Simulation summary

Q: What does HSE06 give for PbLaZnNbO₆ (R3, no. 146) (remark: without LO-TO splitting)?
A: The highest zone-center phonon is 776 cm⁻¹.

Task: estimate the HSE06 result for PbSi₃Ge₈ (P1, no. 1).
Answer: formation energy 0.09 eV per atom

Q: What does HSE06@PBE give for gamma-KNO₃ (+0.5% biaxial strain in the (10-10) plane)?
A: The theoretical smallest direct gap is 5.160 eV.

Q: What does PBEsol give for BeCd₂ZnTe₄ (R3m, no. 160) (remark: doubtful)?
A: The mean electronic relative permittivity is 8.633 and the long-wavelength refractive index (mean over directions) is 2.938.